When Mo<sub>8</sub>Ta<sub>2</sub>W (C2/m) is calculated with PBEsol+DMFT, the calculated bandgap is 0.0 eV.

We ran DFT-r2SCAN on the (110) facet of BrI<sub>2</sub>Na<sub>3</sub> (I4/mmm) (6.3 Å thick film) and found that its calculated direct band gap is 4.793 eV.